| formula | space group | system | method | remark | result |
|---|---|---|---|---|---|
| TaTe4 | P4/mcc, #124 | r2SCAN-relaxed structure | LAK | without dispersion, so weakly bound layers or chains may lie too far apart | mean Fermi velocity vF 5.20 ×10⁵ m/s |
| gaseous Mo(iPrCp)2 | - | name: bis(isopropylcyclopentadienyl)molybdenum | r2SCAN-D4//ωB97X-D3(BJ) | - | first vertical ionization energy 5.71 eV; ionization energy (adiabatic) 5.61 eV |
| Si | Fd-3m | Sb on Si's site at the extrinsic stacking fault on (111), charge 0, with its carrier, as in a heavily doped crystal | r2SCAN (VASP) | - | Bader charge on Sb at the site closest to the fault plane -0.4 e; closest antimony–silicon contact at the position nearest the plane of the fault 2.557 Å; off-center displacement of Sb at the site closest to the fault plane 0.00 Å; QTAIM charge of Sb at a site remote from the fault -0.4 e; shortest Sb–Si bond length far from the fault 2.562 Å; distance of the Sb atom from its ideal site in the bulk-like region far from the fault 0.00 Å |
| Mo-site Re in free-standing MoSi2N4 single layer | - | - | r2SCAN+rVV10+SOC | a shallow level, mostly set by the cell's size; depends on the cell's size; such values missed their lab check | E(+/0) - E_VBM 1.43 eV; E_CBM - E(+/0) 0.48 eV; vacuum-referenced (+1/0) charge transition level -4.05 eV |